Computed values

r²SCAN+rVV10 gives a (101) slab of Zr$_{5}$AlPb$_{2}$ (No. 140) (7.4 Å thick layer) (remark: doubtful: it includes the strain energy of another functional's geometry) a specific surface energy of 1.8 J/m2. HSE06 gives the (100) surface of MgHg4STe4 (I-4m2) (9.1 Å film) a specific surface energy of 0.2 J/m2. TM predicts that a (100) slab of SrMgHfPt$_{2}$ (No. 119) (8.7 Å thick layer) (remark: doubtful: it includes the strain energy of another functional's geometry) has a specific surface energy of 1.4 J/m2. SevenNet-l3i5 (machine-learned potential) predicts that a (100) slab of La$_{2}$Pd$_{2}$Sn (No. 127) (11.7 Å thick layer) has a specific surface energy of 0.8 J/m2. r2SCAN gives the (001) surface of HfGe (Fm-3m) (16.1 Å film) a specific surface energy of 1.0 J/m2. PBEsol predicts that a (001) slab of LaRhBN (No. 129) (22.4 Å thick layer) has a specific surface energy of 1.0 J/m2. PBEsol predicts that a (100) slab of Pb$_{4}$SnSe$_{5}$ (No. 12) (18.6 Å thick layer) has a specific surface energy of 0.4 J/m2. HSE12 predicts that the (110) surface of Co4Ga3Ge (P4/mmm) (8.0 Å film) (remark: doubtful: it includes the strain energy of another functional's geometry) has a specific surface energy of 0.6 J/m2. HSE06 gives a (110) slab of PbZrF$_{6}$ (No. 67) (15.6 Å thick layer) a specific surface energy of 0.3 J/m2. r²SCAN+D3(BJ)-ATM predicts that a (100) slab of Ti$_{2}$NbCN$_{2}$ (No. 107) (9.1 Å thick layer) has a specific surface energy of 3.3 J/m2. HSE06 predicts that the (110) surface of Fe3Pd5 (P4/mmm) (5.7 Å film) (remark: doubtful: it includes the strain energy of another functional's geometry) has a specific surface energy of 1.5 J/m2. PBEsol predicts that a (010) slab of Au$_{7}$Ag$_{5}$ (No. 12) (13.0 Å thick layer) has a specific surface energy of 1.2 J/m2. LDA gives a (001) slab of Hf$_{2}$CuSi$_{4}$ (No. 63) (9.1 Å thick layer) (remark: doubtful: it includes the strain energy of another functional's geometry) a specific surface energy of 2.3 J/m2. LDA gives a (100) slab of beta-AgGaO$_{2}$ (13.6 Å thick layer) (remark: doubtful: it includes the strain energy of another functional's geometry) a specific surface energy of 1.1 J/m2. HSE06 gives a (100) slab of Ta$_{7}$Nb (No. 139) (7.0 Å thick layer) (remark: doubtful: it includes the strain energy of another functional's geometry) a specific surface energy of 2.6 J/m2. PET-OMat-S (machine-learned potential) gives a (0001) slab of Ca$_{3}$Sn (No. 176) (11.0 Å thick layer) a specific surface energy of 0.5 J/m2. HSE06 gives the (001) surface of Sr2Au (Pnnm) (9.0 Å film) (remark: doubtful: it includes the strain energy of another functional's geometry) a specific surface energy of 0.5 J/m2. HSE06 predicts that a (101) slab of Ti$_{4}$SiBi$_{2}$ (No. 140) (11.1 Å thick layer) (remark: doubtful: it includes the strain energy of another functional's geometry) has a specific surface energy of 1.4 J/m2. PBEsol gives a (110) slab of K$_{2}$PuCl$_{6}$ (No. 12) (11.7 Å thick layer) (remark: doubtful: the cells may differ in a second way, such as a distortion that only some of them made, so their differences needn't come from the stated change) a specific surface energy of 0.0 J/m2. r2SCAN gives the (11-20) surface of YScCSe (R3m) (8.9 Å film) a specific surface energy of 1.4 J/m2. MS-B86bl predicts that a (110) slab of MgAgSn (No. 216) (18.2 Å thick layer) (remark: doubtful: it includes the strain energy of another functional's geometry) has a specific surface energy of 0.8 J/m2. HSE06 gives a (100) slab of MgTaRh$_{2}$ (No. 139) (6.3 Å thick layer) (remark: doubtful: it includes the strain energy of another functional's geometry) a specific surface energy of 2.2 J/m2. SCAN predicts that a (100) slab of CaAl$_{2}$Se$_{4}$ (No. 97) (14.9 Å thick layer) (remark: doubtful: it includes the strain energy of another functional's geometry) has a specific surface energy of 0.2 J/m2. SG4 predicts that a (101) slab of Sc$_{3}$Rh$_{2}$Al (No. 123) (12.3 Å thick layer) (remark: doubtful: it includes the strain energy of another functional's geometry) has a specific surface energy of 2.0 J/m2.